Relaxed structures from a DFT study of the reaction Zr(NMe2)4 → Zr(NMe2)3* + NMe2* (dissociative adsorption) on bare TiN(100)

They can include metastable forms and reference structures, such as a clean host or a free molecule. Learned potentials proposed many of the starting structures, and made any amorphous part.

A slab (C8H24N56Ti52Zr), relaxed in r2SCAN+rVV10 with the first 52 atoms held:
141
Lattice="10.77 0 0 0 10.77 0 0 0 25" pbc="T T F"
N 0 0 6
Ti 2.071 0.414 6
N 4.142 0.828 6
Ti 6.214 1.243 6
N 8.285 1.657 6
Ti 10.356 2.071 6
N 1.657 2.485 6
Ti 3.728 2.9 6
N 5.799 3.314 6
Ti 7.87 3.728 6
N 9.942 4.142 6
Ti 1.243 4.557 6
N 3.314 4.971 6
Ti 5.385 5.385 6
N 7.456 5.799 6
Ti 9.527 6.214 6
N 0.828 6.628 6
Ti 2.9 7.042 6
N 4.971 7.456 6
Ti 7.042 7.87 6
N 9.113 8.285 6
Ti 0.414 8.699 6
N 2.485 9.113 6
Ti 4.557 9.527 6
N 6.628 9.942 6
Ti 8.699 10.356 6
Ti 0 0 8.112
N 2.071 0.414 8.112
Ti 4.142 0.828 8.112
N 6.214 1.243 8.112
Ti 8.285 1.657 8.112
N 10.356 2.071 8.112
Ti 1.657 2.485 8.112
N 3.728 2.9 8.112
Ti 5.799 3.314 8.112
N 7.87 3.728 8.112
Ti 9.942 4.142 8.112
N 1.243 4.557 8.112
Ti 3.314 4.971 8.112
N 5.385 5.385 8.112
Ti 7.456 5.799 8.112
N 9.527 6.214 8.112
Ti 0.828 6.628 8.112
N 2.9 7.042 8.112
Ti 4.971 7.456 8.112
N 7.042 7.87 8.112
Ti 9.113 8.285 8.112
N 0.414 8.699 8.112
Ti 2.485 9.113 8.112
N 4.557 9.527 8.112
Ti 6.628 9.942 8.112
N 8.699 10.356 8.112
Ti 2.07 0.421 10.217
N 4.142 0.834 10.234
Ti 6.219 1.254 10.239
Ti 10.345 2.059 10.216
N 1.664 2.489 10.236
Ti 3.767 2.913 10.223
Ti 7.836 3.72 10.221
N 9.936 4.143 10.238
Ti 1.253 4.554 10.217
N 3.318 4.973 10.232
Ti 5.389 5.363 10.215
N 7.456 5.803 10.235
Ti 9.524 6.234 10.23
N 0.83 6.627 10.231
Ti 2.901 7.042 10.219
N 4.976 7.454 10.236
N 9.112 8.281 10.248
Ti 0.387 8.699 10.221
N 2.487 9.117 10.235
Ti 4.587 9.542 10.226
N 6.625 9.947 10.247
N 8.284 1.649 10.261
N 5.802 3.315 10.262
Ti 7.059 7.888 10.252
N 10.761 10.767 10.257
Ti 8.677 10.33 10.391
Ti 4.122 0.852 12.228
Ti 1.649 2.5 12.223
Ti 9.962 4.153 12.219
Ti 3.318 4.973 12.228
Ti 7.447 5.786 12.221
Ti 0.859 6.616 12.22
Ti 4.951 7.449 12.221
Ti 2.494 9.11 12.217
Ti 0.072 0.027 12.257
Ti 8.283 1.731 12.26
N 5.377 5.41 12.332
Ti 6.524 9.926 12.346
N 2.069 0.423 12.396
N 6.205 1.255 12.352
N 10.363 2.083 12.388
N 3.721 2.906 12.365
N 7.879 3.735 12.371
N 1.251 4.556 12.39
N 9.547 6.181 12.36
N 2.902 7.043 12.392
N 7.036 7.856 12.392
Ti 9.17 8.206 12.362
N 0.437 8.698 12.351
N 4.514 9.526 12.352
N 8.684 10.34 12.495
Ti 5.789 3.331 12.56
N 5.768 3.521 14.537
Zr 8.469 10.114 14.587
H 3.729 4.005 14.667
H 6.078 7.801 14.718
N 9.325 8.121 14.679
N 6.317 9.901 14.653
H 7.682 6.798 14.769
H 4.559 0.289 14.863
H 6.05 1.229 14.88
H 7.778 3.036 14.899
H 0.509 7.321 14.942
H 4.582 8.734 14.91
H 10.494 2.153 15.008
H 9.256 6.044 15.035
H 0.426 9.085 14.951
C 5.613 0.287 15.204
C 4.667 4.156 15.214
C 8.659 6.945 15.231
C 5.654 8.702 15.16
H 4.822 5.246 15.337
C 10.665 8.182 15.263
C 6.929 3.518 15.39
H 7.246 4.54 15.672
N 9.314 0.685 15.893
C 10.168 1.842 16.002
H 4.514 3.741 16.224
H 5.579 0.254 16.303
H 6.74 2.982 16.337
H 8.514 7.02 16.32
H 5.728 8.619 16.255
H 10.624 8.155 16.361
H 9.646 2.688 16.476
H 0.291 1.63 16.611
H 8.164 10.125 17.078
C 8.81 0.25 17.182
H 8.188 1.015 17.672
H 9.615 10.737 17.877
